Computed values

r2SCAN+rVV10 predicts that the removal of one surface atom as SiCl(g) on Si0.5Ge0.5(100)-(2×1), with one H on each dimer atom, after replacing 0.8 H per nm² by Cl (1.23 nm² cell) (remark: not checked against measurements; an upper bound; one random arrangement of the alloy) has an energy of removal at the most favourable site found, using surface ligands where any are needed of 5.75 eV.
HSE06 on r2SCAN+rVV10 geometries gives polar orthorhombic (Pca21) Hf0.5Zr0.5O2 with S on 3.12% of the anion sites (σ = 0, one Hf16Zr16O62S2 SQS supercell, coherent polarization reversal with polar/spacer layer exchange) (remark: not checked against measurements) a ΔE_sw (switching barrier) of 63.3 meV per formula unit.